- ZrBaP2 in R-3m, no. 166: DFT (r2SCAN) density 4.822 g/cm³, mean distance to the nearest neighbour 2.830 Å, lattice constant a 3.993 Å, lattice constant c 21.74 Å, mean distance from the Zr site to its 6 nearest neighbours 2.712 Å
- ZnCu4Hf in F-43m, no. 216, uniaxial strain ε = -1.5% along [110]: DFT (r2SCAN) density 10.38 g/cm³, mean distance to the nearest neighbour 2.530 Å, shortest distance from Hf to its first shell of neighbours 2.814 Å, longest distance from Hf to its first shell of neighbours 2.967 Å, mean transverse strain 0.436 %
- BaAg2PbSi in I4mm: DFT (r2SCAN) density 7.771 g/cm³, mean distance to the nearest neighbour 2.831 Å, lattice constant a 4.722 Å, lattice constant c 11.28 Å, mean distance from the Pb site to its 5 nearest neighbours 2.895 Å
- NiRh2Lu in P4/mmm, no. 123: DFT-PBEsol density 12.32 g/cm³, mean distance to the nearest neighbour 2.745 Å, lattice constant a 3.930 Å, lattice constant c 3.834 Å, mean distance from the Rh site to its 12 nearest neighbours 2.757 Å
- LaFeSnN in P4/nmm, spins alternating (100) planes: DFT (r2SCAN) density 7.210 g/cm³, mean distance to the nearest neighbour 2.320 Å
- HgKPS4 in I-4, no. 82: hybrid DFT (HSE06) density 3.114 g/cm³, mean distance to the nearest neighbour 2.265 Å, lattice constant a 6.843 Å, lattice constant c 9.085 Å, mean distance from the K site to its 4 nearest neighbours 3.058 Å
- Al5P2As2Sb in R3m, no. 160: DFT (r2SCAN) density 3.369 g/cm³, mean distance to the nearest neighbour 2.429 Å, lattice constant a 4.023 Å, lattice constant c 49.43 Å, mean distance from the Al site to its 4 nearest neighbours 2.469 Å
- CrBa3N3 in Cmcm, no. 63: DFT (r2SCAN) density 5.718 g/cm³, mean distance to the nearest neighbour 2.169 Å, lattice constant a 9.041 Å, lattice constant b 11.14 Å, lattice constant c 5.836 Å, mean distance from the Cr site to its 3 nearest neighbours 1.758 Å
- TlLaIn2Cl6 in R3: DFT-PBEsol density 3.819 g/cm³, mean distance to the nearest neighbour 2.869 Å, lattice constant a 7.810 Å, mean distance from the Tl site to its 6 nearest neighbours 3.149 Å
- In6N3PAs2 in P3m1, no. 156, P3m1-ordered, unlike-pair fraction 17%: DFT (r2SCAN) density 5.981 g/cm³, mean distance to the nearest neighbour 2.308 Å, lattice constant a 3.886 Å, lattice constant c 38.72 Å
- ScI3 in P63/m, no. 176: DFT-PBEsol density 4.358 g/cm³, mean distance to the nearest neighbour 2.887 Å, lattice constant a 9.967 Å, lattice constant c 3.770 Å, mean distance from the Sc site to its 9 nearest neighbours 3.249 Å [experiment: ScI3 (R-3): density = 4.65 g/cm³]
- Au2In2Sn in P-3m1: DFT (r2SCAN) density 10.32 g/cm³, mean distance to the nearest neighbour 2.823 Å, lattice constant a 4.551 Å, lattice constant c 6.659 Å, mean distance from the Sn site to its 6 nearest neighbours 2.982 Å
- MgSc3N in Cmmm: DFT (r2SCAN) density 3.075 g/cm³, mean distance to the nearest neighbour 2.404 Å, lattice constant a 6.489 Å, lattice constant b 12.88 Å, lattice constant c 4.476 Å, mean distance from the N site to its 6 nearest neighbours 2.242 Å
- MgTe in F-43m, no. 216, ε_biax = +1% in the (110) plane: DFT-PBEsol density 3.738 g/cm³, mean distance to the nearest neighbour 2.795 Å, shortest distance from Te to its first shell of neighbours 2.795 Å, longest distance from Te to its first shell of neighbours 2.803 Å, strain normal to the (110) plane -0.947 % [experiment: unstrained MgTe (hexagonal, P63mc): density = 3.86 g/cm³]
- MgCl2 in Fm-3m: DFT (r2SCAN) density 2.507 g/cm³, mean distance to the nearest neighbour 2.736 Å, lattice constant a 6.318 Å, mean distance from the Cl site to its 4 nearest neighbours 2.736 Å [experiment: MgCl2 (chloromagnesite, R-3m): density = 2.325 g/cm³]
- PdYMg in P63/mmc, no. 194: DFT (r2SCAN) density 5.629 g/cm³, mean distance to the nearest neighbour 2.901 Å, lattice constant a 5.079 Å, lattice constant c 5.801 Å, shortest distance from Pd to another atom 2.901 Å
- Mg2BiPO6 in Cmcm: hybrid DFT (HSE06) density 5.182 g/cm³, mean distance to the nearest neighbour 1.784 Å, lattice constant a 7.801 Å, lattice constant b 11.98 Å, lattice constant c 5.274 Å, mean distance from the Mg site to its 7 nearest neighbours 2.360 Å
- Zn2Au7 in P-31m, no. 162: DFT (r2SCAN) density 16.45 g/cm³, mean distance to the nearest neighbour 2.721 Å, lattice constant a 5.149 Å, lattice constant c 6.637 Å, mean distance from the Zn site to its 12 nearest neighbours 2.843 Å
- C8H18N2Se4 in C2/m: r2SCAN+D3(BJ) density 2.035 g/cm³, mean distance to the nearest neighbour 1.202 Å, lattice constant a 14.74 Å, lattice constant b 7.321 Å, lattice constant c 6.942 Å, β of the conventional cell 93.53 °
- SrPbNb4O12 in P2/m: DFT (r2SCAN) density 5.875 g/cm³, mean distance to the nearest neighbour 1.973 Å, lattice constant a 5.863 Å, lattice constant b 3.854 Å, lattice constant c 10.74 Å, β of the conventional cell 90.14 °
- FeTi3S6 in R-3, no. 148: DFT (r2SCAN) density 3.962 g/cm³, mean distance to the nearest neighbour 2.348 Å, lattice constant a 5.845 Å, lattice constant c 16.66 Å, mean distance from the Fe site to its 6 nearest neighbours 2.313 Å
- UNaK2I6 in Fm-3m, no. 225: DFT-PBEsol density 4.036 g/cm³, mean distance to the nearest neighbour 3.297 Å, lattice constant a 12.19 Å, mean distance from the I site to its 2 nearest neighbours 3.047 Å
- InHg2CuS4 in Cm, no. 8: DFT (r2SCAN) density 6.233 g/cm³, mean distance to the nearest neighbour 2.407 Å, lattice constant a 15.09 Å, lattice constant b 4.039 Å, lattice constant c 6.961 Å, β of the conventional cell 117.3 °
- CsScTe2 in Ama2: hybrid DFT (HSE06) density 3.473 g/cm³, mean distance to the nearest neighbour 3.063 Å, lattice constant a 7.089 Å, lattice constant b 14.65 Å, lattice constant c 7.971 Å, mean distance from the Sc site to its 4 nearest neighbours 2.781 Å
- NiFe3N4 in P-43m, no. 215: DFT (r2SCAN) density 6.206 g/cm³, mean distance to the nearest neighbour 1.821 Å, lattice constant a 4.227 Å, mean distance from the Ni site to its 4 nearest neighbours 1.892 Å
- Sn5PdSb4 in I4/mmm, no. 139: DFT (r2SCAN) density 7.251 g/cm³, mean distance to the nearest neighbour 2.914 Å, lattice constant a 4.244 Å, lattice constant c 30.19 Å, mean distance from the Pd site to its 6 nearest neighbours 2.898 Å
- Ga2In in I4/mmm, no. 139: DFT (r2SCAN) density 6.791 g/cm³, mean distance to the nearest neighbour 2.951 Å
- Zr3CdO in Cmcm, no. 63: DFT (r2SCAN) density 7.327 g/cm³, mean distance to the nearest neighbour 2.421 Å, lattice constant a 3.381 Å, lattice constant b 11.61 Å, lattice constant c 9.285 Å, mean distance from the Cd site to its 11 nearest neighbours 3.101 Å
- MnNa2RbO4 in I-4, no. 82: hybrid DFT (HSE06) density 3.042 g/cm³, mean distance to the nearest neighbour 1.988 Å, lattice constant a 5.130 Å, lattice constant c 10.39 Å, mean distance from the Mn site to its 4 nearest neighbours 1.689 Å
- In2Cu8Sb in C2/m, no. 12: DFT-PBEsol density 8.910 g/cm³, mean distance to the nearest neighbour 2.526 Å, lattice constant a 6.992 Å, lattice constant b 13.11 Å, lattice constant c 4.557 Å, β of the conventional cell 129.9 °
- RhCrCoSe4 in Cm, no. 8: DFT (r2SCAN) density 6.919 g/cm³, mean distance to the nearest neighbour 2.467 Å, lattice constant a 12.68 Å, lattice constant b 3.666 Å, lattice constant c 6.235 Å, β of the conventional cell 118.7 °
- BiYTl2S4 in Imma, no. 74: DFT-PBEsol density 6.958 g/cm³, mean distance to the nearest neighbour 2.823 Å, lattice constant a 8.021 Å, lattice constant b 11.78 Å, lattice constant c 8.435 Å